First-principles data

When an O atom (bonded to 4 Ga; to 3 Ga without the defect; 3.33 Å from the defect) at interstitial H (charge -1; as a hydroxyl; nearest metals Ga at 2.4 Å, Ga at 2.4 Å, Ga at 2.4 Å, Ga at 2.5 Å and Ga at 2.8 Å) in In-Ga-Zn oxide (amorphous, 1:4:1 metal atomic ratio) is calculated with LAK on r2SCAN geometries (remark: such values missed their lab check; a learned potential made the glass; it may ionize in a larger cell; metals trap two of the electrons, and in HSE06 such forms are almost never as stable as charge +1), the quadrupole coupling C_Q of ¹⁷O is 3.72 MHz.
We ran PBE0-D3(BJ)/SMD//B3LYP-D4 on the aqueous-phase Si-Si bond-breaking reaction of OH⁻ with SiH2-SiH2 in cyclic SiH2(SiH2)5 (a model compound for amorphous Si) (3 added explicit waters, c(etchant) = 1 mol/L, along the associative path) (remark: this method missed its lab check) and found that its Gibbs energy barrier at 25 °C (largest rise from the reactants or any minimum reached first) is 55.9 kJ/mol and its log10 of the Eyring rate per bond in s⁻¹ (25 °C, 1 mol/L of etchant) is 3.0.
We ran r2SCAN+rVV10 on ferroelectric orthorhombic (Pca2_1) HfO2 with 1.56% uncompensated oxygen vacancies (per O site) ((111) film at 0% biaxial strain, Hf32O63 cell, uniform polarization reversal with the polar and spacer layers swapping roles) (remark: another path to the same state is lower) and found that its volume per cation site (at the transition state) is 34.70 Å³ and its calculated band gap (at the transition state) is 2.12 eV.
We ran DFT (r2SCAN) on a complex of substitutional Ga on the In site and interstitial H in bixbyite In2O3 (Ia-3) (+1 charge state, on the indium site with 6 oxygen neighbors between 2.13 and 2.23 Å) (remark: such values missed their lab check, which had only other elements) and found that its initial-state In 3d binding-energy shift from the perfect crystal (one atom 2.3 Å from the defect's centre) is 0.57 eV, its initial-state In 3d binding-energy shift from the perfect crystal (one atom 2.4 Å from the defect's centre, the lower in value of 2 sorts there) is 0.39 eV, its initial-state In 3d binding-energy shift from the perfect crystal (one atom 2.4 Å from the defect's centre, the higher in value of 2 sorts there) is 0.51 eV, its initial-state In 3d binding-energy shift from the perfect crystal (one atom 3.8 Å from the defect's centre) is 0.44 eV and its initial-state In 3d binding-energy shift from the perfect crystal (mean over 2 atoms 4.5 Å from the defect's centre) is 0.29 eV.
We ran r2SCAN-D4/SMD//B3LYP-D4 on the aqueous cleavage of the Si-Cl bond of Si(OSiH3)3-Cl (a cluster model of SiO2 with leftover Cl) by HF (3 further explicit waters, etchant at 1 mol/L, direct path with no adduct) (remark: this method missed its lab check) and found that its Gibbs energy barrier at 25 °C (largest rise from the reactants or any minimum reached first) is 49.9 kJ/mol and its log10 of the Eyring rate per bond in s⁻¹ (25 °C, 1 mol/L of etchant) is 4.0.
We ran rev-vdW-DF2 on the reaction Ru(acac)3(g) + 19/2 O3(g) → Ru(s) + 9 CO2(g) + 6 CO(g) + 21/2 H2O(g) (acac: acetylacetonate) (remark: this method missed its lab check, putting depositions too far uphill) and found that its electronic reaction energy is -64.30 eV, its reaction free energy with each gas at 1 bar (200 °C) is -75.06 eV, its reaction free energy with each gas at 1 bar (300 °C) is -77.27 eV and its reaction free energy with each gas at 1 bar (400 °C) is -79.44 eV.
When the aqueous reaction Si(OCH2CH3)4 + H2O → CH3CH2OH + Si(OH)(OCH2CH3)3 (undissociated molecules at 1 mol/L in pure water, no explicit solvent) is calculated with DLPNO-CCSD(T)/CBS//B3LYP-D4 plus ωB97M-V/SMD solvation (remark: checked against only a few measurements), the Gibbs energy of reaction at 25 °C is -14.7 kJ/mol.
We ran rev-vdW-DF2 on an ordered monolayer of the thiol C18H38S (R-SH → RS* + H*, R = octadecyl, H* on a surface anion) on bare wurtzite ZnO(10-10) (remark: not checked against measurements; a small difference, which magnifies errors) and found that its reaction energy per added molecule (on going from 2.98 to 3.98 per nm², negative if favourable) is -3.2 eV and its reaction energy per added molecule (on going from 3.98 to 4.47 per nm², negative if favourable) is -2.2 eV.
When vacancy-compensated Nd-doped ZrO2 (monoclinic, P21/c) with 6.25% Nd on cation sites and 1.56% vacancies on O sites (in-plane lattice fixed to the polar phase's (111) plane at 0% biaxial strain, most stable orientation of this phase, one Zr30Nd2O63 special quasirandom structure) is calculated with DFT (LDA) (remark: not checked against measurements), the mean static permittivity (at fixed strain) is 21.5, the static permittivity normal to the film (at fixed strain, with its long axis at about 55° to the film's normal, its twofold axis at about 55° to the film's normal and the normal within its obtuse angle) is 22.8, the mean optical permittivity is 5.48, the lowest principal static permittivity (at fixed strain) is 20.0, the middle principal static permittivity (at fixed strain) is 21.0 and the highest principal static permittivity (at fixed strain) is 23.5.
We ran ωB97X-D3(BJ) on gaseous LuCl3⁻ (doublet, anion of: lutetium trichloride) and found that its Lu-Cl distance (center to ligand) is 2.455 Å and its Cl-Lu-Cl angle is 112 degrees.
When polar orthorhombic (Pca21) ZrO2 ((111) film at +1% biaxial strain, single domain, axis 1 the long one and 3 along the polarization as counted from fluorite) is calculated with DFT (r2SCAN) (remark: not checked against measurements), the elastic constant C11 is 318 GPa, the elastic constant C22 is 379 GPa, the elastic constant C33 is 376 GPa, the elastic constant C23 is 120 GPa, the elastic constant C13 is 88 GPa and the elastic constant C12 is 116 GPa.
When gaseous Hf(vinyl)4 (name: tetravinylhafnium) is calculated with binary-encounter-Bethe (BEB) theory on Hartree-Fock orbitals with an ωB97M-V threshold (remark: not checked against measurements; Hartree-Fock's electronic state may differ from DFT's), the total electron-impact ionization cross section at 70 eV is 24.0 Å², the total electron-impact ionization cross section at 100 eV is 23.1 Å², the total electron-impact ionization cross section at 200 eV is 18.1 Å², the total electron-impact ionization cross section at 500 eV is 10.5 Å² and the total electron-impact ionization cross section at 1000 eV is 6.35 Å².